Computed values

Compound; Symmetry; System; Functional; Remark; Result; expt.
Rb2GeTeO6; Imma; -; DFT (r2SCAN); -; "density 5.56 g/cm³; energy above competing phases 174 meV/atom; cohesive energy 3.93 eV/atom"; -
RhLi2Ge; F-43m; -; DFT (r2SCAN); -; energy of formation -0.52 eV per atom; -
rubidium hexaboride; Pm-3m; -; the RPA on the volume (on r2SCAN's orbitals); -; volume by the RPA 11.03 Å³ per atom; -
Fe6SiB2; Immm; -; PBEsol+DMFT at 600 K with a fixed double counting; -; magnetic ions' share of the states at the poorer edge of the gap by DMFT, taken as 0 if there is no gap or a wide band sets it 0.00 %; -
AlOs; Pm-3m; -; DFT (r2SCAN); -; net moment 0.00 μB per atom; -
AgCuI2; I-42d; -; DFT (r2SCAN); -; calculated band gap 1.47 eV; -
AlZnPS; R3m; -; a learned potential, at 300 K with vibrations, on a structure that the potential relaxed and DFT didn't; -; volume at 300 K with vibrations by a learned potential 20.07 Å³ per atom; -
Al3Ca2Si; R-3m; -; DFT (r2SCAN); -; energy of formation -0.37 eV per atom; -
Au3LaSr; Cmcm; (131) facet; DFT (r2SCAN); -; surface energy 0.69 J/m²; -
Co8MgSc3; R3m; -; DFT (r2SCAN); -; energy of formation -0.22 eV per atom; -
Bi2NiTi4; I4/mcm; -; DFT (r2SCAN); -; energy of formation -0.34 eV per atom; -
VCa2O3; P-3m1; gap: HSE06, wavelength: 589, thickness: 500; r2SCAN+U with independent particles and HSE06's gap; -; "absorption coefficient at 589 nm 0.00 per μm; limiting solar efficiency of a film 500 nm thick 1.8 %; electronic permittivity by independent particles 4.10; Abbe number 19.6"; -
InSbS4; P2/m; -; hybrid DFT (HSE06); -; calculated least direct gap 1.50 eV; -
nantokite (copper(I) chloride); -; -; AFQMC on cohesion (with the RPA's size correction); -; "cohesive energy by AFQMC 3.16 eV per atom; share of the cohesive energy that comes from correlation 40 %"; cohesive energy 142.7 kcal/mol, or 3.094 eV per atom
Ca6ZrS8; Fm-3m; -; DFT (r2SCAN); -; net moment 0.00 μB per atom; -
Cu2GeSeS2; Cmc21; -; DFT (r2SCAN); -; "density 4.91 g/cm³; energy above competing phases 16 meV/atom; cohesive energy 3.71 eV/atom"; -
Al2SrSe4; Cccm; -; G₀W₀@r2SCAN (with r2SCAN's spin-orbit coupling added); -; "calculated least direct gap by G0W0 with spin-orbit coupling 4.70 eV; calculated excess of the least direct gap over the band gap by G0W0 with spin-orbit coupling 0.00 eV"; -
Zn5SeS4; I-4m2; -; hybrid DFT (HSE06); -; energy of formation -0.95 eV per atom; -
Co6MoTa; P-6m2; -; DFT (r2SCAN); -; "largest atomic moment 1.26 μB; magnetisation 0.00 T; size of the spin polarisation at Fermi level 0.00 %; lead of parallel spins over the best other order -13 meV per magnetic atom"; -
Co3FeNb2; P6_3/mmc; -; DFT (r2SCAN); -; "density 8.82 g/cm³; energy above competing phases 86 meV/atom; cohesive energy 5.36 eV/atom; states at Fermi level 1.11 per eV per atom"; -
Cs3HSe2O8; C2/m; -; diffusion Monte Carlo on cohesion (with LDA's fixed nodes, against r2SCAN); -; correction by diffusion Monte Carlo to the cohesive energy -0.02 eV per atom; -
Fe12LaB6; R-3m; -; DFT (r2SCAN); -; energy of formation -0.16 eV per atom; -
TiCr3Cu2S8; R-3m; -; DFT (r2SCAN); -; "shear modulus 40 GPa; Young's modulus 105 GPa"; -
Ca2FeIrO6; P21/c; -; r2SCAN+U; -; energy of formation -2.16 eV per atom; -
Mg2BaO3; Cmc2_1; -; AFQMC on cohesion (with the RPA's size correction); -; "cohesive energy by AFQMC 5.07 eV per atom; share of the cohesive energy that comes from correlation 33 %"; -
Na4Mn2O5; Fddd; -; DFT (r2SCAN); -; bulk modulus 90 GPa; -
CaLiAs; Pnma; -; DFT (r2SCAN); -; energy of formation -1.24 eV per atom; -
rhombohedral Fe17Y2; R-3m; -; DFT (r2SCAN); -; "shear modulus 73 GPa; Young's modulus 187 GPa"; -
half-Heusler PdZrGe; F-43m; substrate: InAs(001); DFT (r2SCAN); -; "strain at the best simple match to InAs(001) 0.40 %; strain at the best match to InAs(001) that keeps its symmetry 0.40 %; strain at the best simple match to InAs(001) that keeps its symmetry 0.40 %; smallest cell that fits InAs(001) within 2% 19 Å²"; -
Ga2Ag2SeS3; C2; -; hybrid DFT (HSE06); -; net moment 0.00 μB per atom; -
Mn5WP6O24; P1; -; r2SCAN+U; the magnetic order is undecided; net moment 0.36 μB per atom; -
Ag2GaBO4; I-4; -; the RPA on the bulk modulus (on r2SCAN's orbitals); -; bulk modulus by the RPA 151.9 GPa; -